Within r2SCAN meta-GGA, the Lu 4d core level of Ba3Lu2O6 in I4/mmm (reference: lutetium, in space group 194) is found to have a chemical shift of the core level of -1.72 eV, an initial-state CLS of -3.50 eV and a final-state contribution to the CLS of 1.77 eV. Within r2SCAN meta-GGA, the Lu 4d core level of M'-LuTaO4 in P2/c (reference: lutetium, in space group 194) is found to have a chemical shift of the core level of -1.52 eV, an initial-state CLS of -3.59 eV and a final-state contribution to the CLS of 2.07 eV.